Simulation summary

We ran r2SCAN+rVV10 on the reaction InCH3(g) → InCH3* (adsorption of a growth species) on pristine GaP(110) (1.25 nm² cell) and found that its shortest bond from the adsorbed In to the surface's Ga is 2.67 Å and its shortest bond from the adsorbed In to the surface's P is 2.96 Å.